Simulation summary

According to RPBE, MgZnO₂ (P-4m2, no. 115) (ε_biax = +2.4% in the (100) plane) has an elastic strain energy of 8.319 meV atom⁻¹ and a half-trace of the in-plane stress tensor (compression negative) of 4.921 GPa.
At the PET-OMAD-S (machine-learned potential) level, Ge₂Sb₂S₅ (Cm, no. 8) (+0.8% axial strain in the [001] direction) shows an elastic strain energy of 0.172 meV atom⁻¹ and a uniaxial stress (+ tensile, − compressive) of 0.354 GPa.
At the PET-OMat-S (machine-learned potential) level, a two-dimensional structure of InGaSSe (uniaxial strain of +1% parallel to the shortest primitive vector) shows an elastic strain energy of 0.469 meV atom⁻¹ and a uniaxial stress (tension positive) of 0.482 N/m.
At the PET-OMat-S (machine-learned potential) level, In₂Cu (Fm-3m, no. 225) (+1.6% uniaxial deformation along [001], cell otherwise fixed) shows an elastic strain energy of 1.420 meV atom⁻¹ and a uniaxial stress (+ tensile, − compressive) of 1.286 GPa.
According to PBE, LaY5O9 (Cm) (+1.6% biaxial strain in the (001) plane) has an elastic strain energy of 5.432 meV atom⁻¹ and a half-trace of the in-plane stress tensor (compression negative) of 3.798 GPa.
At the LDA level, NbMnCoAl (F-43m, no. 216) ((001) in-plane biaxial strain of -1.5%, no out-of-plane cell relaxation) shows an elastic strain energy of 9.978 meV atom⁻¹ and a half-trace of the in-plane stress tensor (compression negative) of -8.755 GPa.
According to PBEsol, Y₃Ge₆N₁₁ (P4bm, no. 100) ((001) in-plane biaxial strain of +1.5%, no out-of-plane cell relaxation) (remark: doubtful) has an elastic strain energy of 3.551 meV atom⁻¹.
At the r²SCAN+rVV10 level, YPbPS (P4/mmm, no. 123) ((001) in-plane biaxial strain of -4.5%, no out-of-plane cell relaxation) shows an elastic strain energy of 79.34 meV atom⁻¹ and a half-trace of the in-plane stress tensor (compression negative) of -13.01 GPa.
According to SevenNet-0 (machine-learned potential), Zr₆NiTe₂ (P-62m, no. 189) ((0001) in-plane biaxial strain of +3.6%, no out-of-plane cell relaxation) has an elastic strain energy of 36.91 meV atom⁻¹ and a half-trace of the in-plane stress tensor (compression negative) of 7.102 GPa.
According to PBE, B2 NiMn (Pm-3m, no. 221) (ε_biax = -2% in the (001) plane) (remark: doubtful) has an elastic strain energy of 0.551 meV atom⁻¹.
According to EAM (force field), AgPd (P3m1, no. 156) (ε_biax = -1.2% in the (11-20) plane) has an elastic strain energy of 2.463 meV atom⁻¹ and a half-trace of the in-plane stress tensor (compression negative) of -2.064 GPa.
According to PET-OMAD-S+D3(BJ) (machine-learned potential), β-GaS (P63/mmc) (+4.5% biaxial strain in the (0001) plane) has an elastic strain energy of 33.44 meV atom⁻¹ and a half-trace of the in-plane stress tensor (compression negative) of 5.347 GPa.
According to GFN1-xTB (tight binding), platinum(II) sulfide (PtS) (P4₂/mmc, no. 131) (ε_biax = +1.5% in the (001) plane) (remark: doubtful: it relaxed to a cell whose proportions differ from the given one's by over 8%) has an elastic strain energy of 2.010 meV atom⁻¹ and a half-trace of the in-plane stress tensor (compression negative) of 1.199 GPa.
According to r2SCAN, InGa₂AlO₆ (R3, no. 146) (+0.5% axial strain in the [1-100] direction) has an elastic strain energy of 0.217 meV atom⁻¹ and a uniaxial stress (+ tensile, − compressive) of 1.442 GPa.
At the Tersoff (force field) level, GeSi₉ (I-4m2, no. 119) (+1.6% axial strain in the [100] direction) shows an elastic strain energy of 2.266 meV atom⁻¹ and a uniaxial stress (+ tensile, − compressive) of 2.251 GPa.
According to PBE, Cd₂SeTe (R3m, no. 160) (ε_biax = +1.2% in the (0001) plane) has an elastic strain energy of 2.031 meV atom⁻¹ and a half-trace of the in-plane stress tensor (compression negative) of 0.815 GPa.